Simulation summary

formula  space group  theory  average volume per atom [Å^3/atom]
HfTiSe4  P-4m2, No. 115  PET-OMat-S (machine-learned potential)  23